DFT results

Crystal; Symmetry; System; Theory; Result
Ca₂ScAsS₂; I4/mmm; -; DFT-r2SCAN; net magnetic moment μ 0.0 μ_B/atom
NiPd₅; P3̄m1; -; DFT-r2SCAN; formation energy from the elements 0.0 eV atom⁻¹
InZrTaN₄; P4₁22; -; DFT-r2SCAN; "density 7.96 g/cm^3; cohesion energy 6.14 eV atom⁻¹"
InIrTe; P3m1; -; r2SCAN+rVV10; cell volume per atom 23 Å³ per atom
Mo5N4; Pmm2; -; DFT-r2SCAN; net magnetic moment μ 0.0 μ_B/atom
Fe₂MoO₆; Pm; -; r2SCAN+U; computed min. direct gap 2.39 eV
CaReO₃; Pnma; -; DFT-HSE06; net magnetic moment μ 0.0 μ_B/atom
Tl₂MoSe₄; C2; -; DFT-r2SCAN; formation energy from the elements -0.5 eV atom⁻¹
Bi2NiHfO6; P21/m; -; r2SCAN+U+rVV10; formation energy from the elements -2.1 eV atom⁻¹
Na₇CaTi₈Te₁₆; P3̄m1; -; DFT-r2SCAN; formation energy from the elements -1.0 eV atom⁻¹
Mg2BeO3; P-62m; -; DFT-r2SCAN; "density 3.19 g/cm^3; signed distance to the hull of all other phases (positive above) 283 meV/atom; cohesion energy 5.32 eV atom⁻¹"
Fe₄GeP₃; Pm; double counting: fixed, bands: pbesol, kelvin: 600; PBEsol+DMFT at 600 K with no U on the anions and a fixed double counting, paramagnetic; "DMFT bandgap E_g in the PM phase 0.0 eV; mass enhancement m*/m from DFT+DMFT 1.95; linear specific-heat coefficient γ (DMFT, per f.u.) 67.0 mJ/(mol K²); maximum single-axis long-lived local moment of the paramagnetic phase from DMFT 0.58 μ_B; largest DMFT instantaneous local moment m_inst along the spin quantisation axis 1.74 μ_B"
Ni6Si2B; P-62m; -; DFT-r2SCAN; formation energy from the elements -0.5 eV atom⁻¹
LiPb₅MnTa₆S₁₃; R3m; -; DFT-r2SCAN; cell volume per atom 21 Å³ per atom
Sn₂Si; C222₁; -; DFT-r2SCAN; net magnetic moment μ 0.0 μ_B/atom
Y₂Mn₃Ni; R3̄m; double counting: fixed, bands: pbesol, kelvin: 600; PBEsol+DMFT at 600 K with a fixed double counting, paramagnetic; "DMFT bandgap E_g in the PM phase 0.0 eV; mass enhancement m*/m from DFT+DMFT 1.70; linear specific-heat coefficient γ (DMFT, per f.u.) 29.0 mJ/(mol K²); maximum single-axis long-lived local moment of the paramagnetic phase from DMFT 0.80 μ_B; largest DMFT instantaneous local moment m_inst along the spin quantisation axis 2.17 μ_B"
La4Al2O9; P21/c; no spin; DFT-r2SCAN; computed E_gap 4.8 eV
ZnMn₄O₅; I4̄; -; r2SCAN+U; "density 4.68 g/cm^3; signed distance to the hull of all other phases (positive above) 14 meV/atom"
ZnBe₂Si₃N₆; C222; -; DFT-r2SCAN; cell volume per atom 9 Å³ per atom
SiTe; Cmc21; -; DFT-HSE06; computed min. direct gap 1.08 eV
Zn₃TeS₂; P3₁; -; HSE06, on r2SCAN+rVV10's cells; HSE06 band gap change under 1% in-plane tensile strain -115 meV
HfMo₂Mn; C2; -; DFT-r2SCAN; formation energy from the elements -0.1 eV atom⁻¹
ThCoSi; I4₁md; -; DFT-r2SCAN; net magnetic moment μ 0.2 μ_B/atom
AlAsS₃; C2/m; -; diffusion Monte Carlo on cohesion (with LDA's fixed nodes, against r2SCAN+rVV10); cohesive energy correction ΔE_coh from diffusion quantum Monte Carlo -0.19 eV atom⁻¹
LiMn₂Zn; F4̄3m; -; DFT-r2SCAN; "maximum local moment m_max 3.90 μ_B; net magnetization 0.01 T; absolute value of the spin polarization at E_F 12 %; energetic preference for ferromagnetism over the lowest-lying alternative ordering -260 meV per magnetic atom"
chalcopyrite silver aluminum telluride; -; -; DFT-r2SCAN; B_0 47 GPa
tetradymite (Bi2Te2S); R-3m; -; rev-vdW-DF2; net magnetic moment μ 0.0 μ_B/atom
Mn2HfSe4; Pbam; -; r2SCAN+rVV10; net magnetic moment μ 0.0 μ_B/atom
CuHgO₂; I4₁/a; -; DFT-r2SCAN; "maximum local moment m_max 0.59 μ_B; net magnetization 0.00 T; energetic preference for ferromagnetism over the lowest-lying alternative ordering -34 meV per magnetic atom"
PuCuHg; P6₃/mmc; -; DFT-r2SCAN; net magnetic moment μ 0.0 μ_B/atom
WRh3As5; P21; -; r2SCAN+rVV10; "signed distance to the hull of all other phases (positive above) 104 meV/atom; DOS at E_F 0.35 per eV per atom"
Ti₄MoNi₃; Cmcm; -; DFT-r2SCAN; cell volume per atom 14 Å³ per atom